DFT results

| Crystal | Space group | Case | measured | Functional | Result |
|---|---|---|---|---|---|
| KTaO3 | Pm-3m | started as Pm-3m | bulk modulus 230 GPa | r²SCAN | incompressibility 210 GPa |
| rhombohedral B1 Se1 | R3̄m | at 2 GPa | - | rev-vdW-DF2 | conduction-band effective mass 0.31 m₀ |
| monoclinic Mo2 S2 Se4 W1 | Cm | - | - | MS-B86bl | hole effective mass (harmonic mean over directions) 0.931 m₀ |
| orthorhombic Ag1 Cu3 Pd2 | Fddd | - | - | BEEF-vdW | average DOS within approximately ±0.4 eV of the Fermi level 0.364 states/eV per atom; energy per atom referenced to the I4/mmm structure 27.17 meV atom⁻¹ |
| cubic Ga2 Se4 Zn1 | Fd3̄m | -4.5% uniaxial strain along [110] | - | GGA-PBEsol | energy difference ΔE with respect to the unstrained lattice 11.59 meV atom⁻¹; uniaxial stress (tension positive) -3.912 GPa |
| rhombohedral C3 Ti4 | R3̄m | - | - | r²SCAN | elastic constant C33 351.9 GPa; elastic constant C44 35.78 GPa; isotropic Poisson ratio (VRH) 0.298; longitudinal wave speed cL in a polycrystal 7.985 km s⁻¹; speed of sound (shear waves, polycrystal) 4.284 km s⁻¹; Debye temperature ΘD from the average sound velocity 630.5 K |
| monoclinic Cd2 Hg1 Se2 Te1 | Cm | - | - | CAM-B3LYP | calculated energy band gap 3.1 eV |
| monoclinic F2 Ga1 O8 P2 Sr2 | P2₁/c | +1.5% biaxial strain in the (001) plane | - | PET-OMAD-S+D3(BJ) (machine-learned potential) | energy difference ΔE with respect to the unstrained lattice 2.570 meV atom⁻¹; half-trace of the in-plane stress tensor (compression negative) 2.143 GPa |